crystal & system & theory & remark & result \\
\hline
a-Si$_3$N$_4$ with 4.3 NH$_2$/nm² and 4.3 NH/nm² & reaction Ru(acac)2(CO)2 → RuC12H14O6* (in which the surface's Si-N bond parts; Ru(acac)2(CO)2 = bis(acetylacetonato)dicarbonylruthenium), 2.33 nm² cell & rev-vdW-DF2//r2SCAN+rVV10 & r2SCAN+rVV10 missed its lab check on barriers; its edge-sharing tetrahedra may be unusually reactive; one patch of a glass that a learned potential made; the slab has a lower form & activation energy from the adsorbed state 1.35 eV; energy of the transition state with respect to the separated reactants 0.49 eV \\
bare Co(0001) & reaction Co(CO)3(NO) → Co(CO)3* + NO*, 0.84 nm² cell & optB88-vdW//r2SCAN+rVV10 & r2SCAN+rVV10 missed its lab check on barriers & activation energy from the adsorbed state 0.39 eV; energy of the transition state with respect to the separated reactants -2.13 eV \\
Ge(100)-2×1:H, with a single H on every dimer atom & reaction Ge-H* + Ru(EtCp)2 → Ge-Ru(EtCp)* + EtCpH (Ru(EtCp)2 = bis(ethylcyclopentadienyl)ruthenium), 1.28 nm² cell & optB88-vdW//r2SCAN+rVV10 & r2SCAN+rVV10 missed its lab check on barriers; a lower path may exist & activation energy from the adsorbed state 1.39 eV; energy of the transition state with respect to the separated reactants 0.53 eV \\
bare CoSi$_2$(111) with the surface stacking sequence Si/Co/Si & reaction Ru(tmm)(CO)3 → Ru(tmm)(CO)2* + CO* (with further changes of bonds; Ru(tmm)(CO)3 = tricarbonyl(trimethylenemethane)ruthenium), 1.10 nm² cell & optB88-vdW//r2SCAN+rVV10 & r2SCAN+rVV10 missed its lab check on barriers; a higher saddle may lie on the way; a lower path may exist; a lower, reacted state exists; includes a rearrangement of the surface; the adsorbed molecule has a nearly broken bond & activation energy from the adsorbed state 0.94 eV \\
α-cristobalite SiO2(101) with 4.9 Si-H per nm² & reaction Si-H* + Ru(PhEt)(Et-chd) → Si-Ru(Et-chd)(PhEt·H)* (Ru(PhEt)(Et-chd) = (1-ethyl-1,4-cyclohexadiene)(ethylbenzene)ruthenium), 1.63 nm² cell & HSE06-D3(BJ)//r2SCAN+rVV10 & r2SCAN+rVV10 missed its lab check on barriers; a lower path may exist & activation energy from the adsorbed state 1.53 eV; energy of the transition state with respect to the separated reactants 0.70 eV; largest barrier from a minimum on the path itself 1.69 eV \\
pristine Ru(0001) & reaction RuO4 → RuO4* (between the inhibitors) at a full inhibitor layer of 1-octanethiol (bound by OctSH → C8H17S* + ½ H2; 5.7 per nm²), 1.57 nm² cell & rev-vdW-DF2//r2SCAN+rVV10 & not checked against measurements; the adsorbed precursor is ionized, so this holds only at about one per cell; the inhibitors move aside, over an unknown barrier; the top may be a constrained point on the way into the layer & activation energy from the adsorbed state 0.96 eV \\
bare Pt(111) & reaction C4H7O* → C4H6O + H* at a full inhibitor layer of butanal (bound by butanal → C4H7O* + ½ H2; 5.4 per nm²), 1.67 nm² cell & optB88-vdW//r2SCAN+rVV10 & r2SCAN+rVV10 missed its lab check on layers' densities and losses; the reference surface relaxed to a lower form & activation barrier 1.14 eV; heat of reaction at the DFT energy level (ΔE), to adsorbed products 0.47 eV \\
amorphous RuO$_2$ film on Ru(0001) bearing 3.8 OH/nm² (model of the native oxide on Ru) & reaction C2H3O2* + H2O → AcOH + OH* at a full inhibitor layer of acetic acid (bound by AcOH + OH* → C2H3O2* + H2O; 3.8 per nm²), 1.57 nm² cell & r2SCAN+rVV10 & this method missed its lab check on layers' densities and losses; its electronic state is in doubt; one patch of a glass that a learned potential made; other bonds change too & activation energy from the adsorbed state 1.61 eV; energy of the transition state with respect to the separated reactants 0.27 eV \\
clean TiN (100) facet & reaction AlH3(NMe3) → AlH3* + NMe3* (AlH3(NMe3) = trihydrido(trimethylamine)aluminium), 1.16 nm² cell & rev-vdW-DF2//r2SCAN+rVV10 & r2SCAN+rVV10 missed its lab check on barriers; a lower path may exist; its electronic state is in doubt; the saddle may be that of another motion & activation energy from the adsorbed state 0.57 eV; energy of the transition state with respect to the separated reactants -1.30 eV \\
amorphous HfO$_2$ with 6.7 OH/nm² & reaction C2H5S2* → C2H4S + S* + H* at a full inhibitor layer of 1,2-ethanedithiol (bound by ethanedithiol + OH* → C2H5S2* + H2O; 3.3 per nm²), 1.19 nm² cell & rev-vdW-DF2//r2SCAN+rVV10 & r2SCAN+rVV10 missed its lab check on layers' densities and losses; one patch of a glass that a learned potential made & activation barrier 2.22 eV; heat of reaction at the DFT energy level (ΔE), to adsorbed products 1.04 eV; reaction energy to the separated products 1.75 eV; energy required to desorb the gaseous product 0.72 eV \\
NiSi(010) (bare, space group Pnma, shortest axis b) & reaction HfCp(NMe2)3 → C11H22HfN3* + H* (by C-H scission; HfCp(NMe2)3 = (cyclopentadienyl)tris(dimethylamido)hafnium), 1.13 nm² cell & RPBE//r2SCAN+rVV10 & r2SCAN+rVV10 missed its lab check on barriers; crowded by its periodic images; the slab has a lower form & activation energy from the adsorbed state 1.62 eV; energy of the transition state with respect to the separated reactants 2.50 eV \\
hydroxylated wz-ZnO(0001) slab with a bridging OH surface density of 5.6 nm⁻² & reaction C4H9S* → C4H8 + SH* at a full inhibitor layer of butanethiol (bound by BuSH + OH* → C4H9S* + H2O; 5.5 per nm²), 1.44 nm² cell & optB88-vdW//r2SCAN+rVV10 & r2SCAN+rVV10 missed its lab check on layers' densities and losses; the polar slab has an unscreened field & activation barrier 2.75 eV; heat of reaction at the DFT energy level (ΔE), to adsorbed products 0.88 eV; reaction energy to the separated products 1.49 eV; energy required to desorb the gaseous product 0.60 eV \\